Computed values

Q: What does B3LYP-D4/C-PCM with no outer waters give for [CoF4(H2O)2]- (solvent: water) (octahedral structure, 2S + 1 = 1)?
A: The minimum bond length r_min(Co–F) is 1.837 angstrom, the Co–F bond length (max) is 1.858 angstrom and the Co–O(H2O) bond length is 1.968 angstrom.

Q: What does B3LYP-D4/C-PCM with no outer waters give for aqueous [CoF5(H2O)]²⁻ (octahedral, singlet) (remark: a species may have a lower form)?
A: The minimum bond length r_min(Co–F) is 1.849 angstrom, the Co–F bond length (max) is 1.874 angstrom and the Co–O(H2O) bond length is 1.981 angstrom.

Task: estimate the B3LYP-D4/C-PCM with no outer waters result for aqueous [CoF3(H2O)3] (octahedral, singlet).
Answer: minimum bond length r_min(Co–F) 1.824 angstrom, Co–F bond length (max) 1.845 angstrom, length of the shortest Co–OH₂ bond 1.931 angstrom and maximum Co–O(water) bond length 1.957 angstrom